Compound & Symmetry & Functional & Remark & Magnetic moment [μB per atom] \\
\hline
Hg$_2$Nb$_2$O$_7$ pyrochlore & - & r2SCAN meta-GGA & - & 0.00 \\
Cs2(BF4)Cl & I4/mcm & r2SCAN meta-GGA & - & 0.00 \\
FeH$_3$Li & Pm$\bar{3}$m, No. 221 & r2SCAN meta-GGA & - & 0.00 \\
Al$_2$CuO$_{12}$Si$_4$ & C2, No. 5 & r2SCAN meta-GGA & the magnetic order is undecided & 0.00 \\
lead zinc tungstate & R3, No. 146 & r²SCANh & - & 0.00 \\
AgF$_4$Fe & R3, No. 146 & r2SCAN meta-GGA & - & 0.00 \\
InMg$_2$NaTe$_4$ & Pc, No. 7 & r²SCAN+rVV10 & - & 0.00 \\
Co$_3$Sb$_2$Sc$_2$ & R3m, No. 160 & GGA-PBE & - & 0.15 \\
Br$_3$CdK & R$\bar{3}$, No. 148 & r²SCAN+rVV10 & - & 0.00 \\
zirconium triselenide & P2$_1$/m, No. 11 & r²SCAN+rVV10 & - & 0.00 \\
Ca$_3$Ir$_4$Si$_4$ & I$\bar{4}$3m, No. 217 & r2SCAN meta-GGA & - & 0.00 \\
KSc2InS4 & R-3m & r²SCAN+rVV10 & - & 0.00 \\